First-principles data

compound	space group	case	functional	remark	result
MnPt2Ni9	-	thin film exposing the (0001) face, t_film ≈ 12 Å, surface ∥ parent {111}_cubic	HISS	-	work function φ 4.4 eV
Mg4HfAg5	P4/mmm	(101) surface, 12.5 Å film	DFT-PBEsol	-	surface energy 1.3 J m-2
CsHSe(010) slab	No. 11	11.1 Å thick film	DFT-HSE06	-	conduction band minimum below the vacuum level 1.4 eV
vanadium ditelluride	No. 160	nanosheet, 1 monolayer	DFT (LDA)	-	ionisation energy 5.3 eV
KZnP(11-20) slab	No. 187	12.1 Å thick film	DFT-r2SCAN	-	conduction band minimum below the vacuum level 2.2 eV
L12 MnPt3	-	silicon dopant on a platinum site, on 1 of 24 sublattice sites	DFT-HSE06	doubtful	mean density of states in a window of roughly ±0.4 eV centred on E_F 0.426 states/eV per atom
Sc2MoSi2(100) slab	No. 127	13.3 Å thick film	DFT-r2SCAN	-	computed E_gap 0.0 eV
AlB2-type scandium diboride	-	lead dopant on a scandium site, 12.5% Pb substitution	DFT-PBEsol	-	mean density of states in a window of roughly ±0.4 eV centred on E_F 0.312 states/eV per atom